Simulation summary

formula	space group	theory	theoretical onset above band gap [eV]	onset of direct absorption at 10 per μm [eV]	direct absorption at 589 nm [per μm]	efficiency of an ideal solar cell 0.5 μm thick by direct absorption [%]
Ag₂FeInO₄	P3̄m1, #164	r²SCAN+U shifted to the HSE06 gap	0.75	3.55	0.00	6.9